Computed values

Compound & Space group & Case & Functional & Energy difference ΔE with respect to the unstrained lattice [meV atom⁻¹] & Uniaxial stress (tension positive) [GPa] \\
\hline
trigonal In₃Ga₃P₅As & P3m1, #156 & [11̄00] axis strained uniaxially by +1% & PET-MAD-S 1.6 (machine-learned potential) & 0.742 & 1.000 \\
LN-type zinc metatitanate & - & [0001] axis strained uniaxially by +2.4% & DFT (PBEsol) & 3.236 & 4.660 \\
Sc3CuO & Cmcm & +1% uniaxial strain along [100] & PET-OMat-S (machine-learned potential) & 0.584 & 1.103 \\
tetragonal Ga₂SnTe & I4̄2d, #122 & [100] axis strained uniaxially by +1.5% & vdW-DF2 & 0.682 & 0.441 \\